elementary step CH3C(O)CHC(C)O* + * → CH3C(O)CHCC* + O* on CoSi2(111) with Si termination | optB88-vdW//rev-vdW-DF2 (remark: not checked against measurements; the surface itself rearranges) | reaction energy at infinite separation of the adsorbed species: 0.24 eV
H-capped silicon (100)-(2×1) surface, one H on each atom of the dimers, reaction Si(nPr)(OMe)3 → Si(nPr)(OMe)2* + OMe* (opening one of the surface's Si-Si bonds; Si(nPr)(OMe)3 = trimethoxy(propyl)silane), simulation cell cross-section 1.18 nm² | r²SCAN+rVV10 (remark: not checked against measurements) | reaction energy from the separated reactants to the adsorbed products: 0.07 eV
loss of one H atom from adsorbed N2H4 to the Rh(111) surface, leaving NH2NH* and H*, at a CH2CHCH2 precoverage of 3.0 per nm², cell cross-section 1.01 nm^2 | r²SCAN+rVV10//rev-vdW-DF2 (remark: not checked against measurements; the slab's lower magnetic state isn't used) | reaction energy at infinite separation of the adsorbed species: -0.59 eV
Ti(NH2)F4(a) → Ti(NH2)F3(a) + F(a) on TiN(100)-N/Ti | r²SCAN+rVV10//rev-vdW-DF2 (remark: this method puts whole depositions too far uphill) | reaction energy at infinite separation of the adsorbed species: -0.06 eV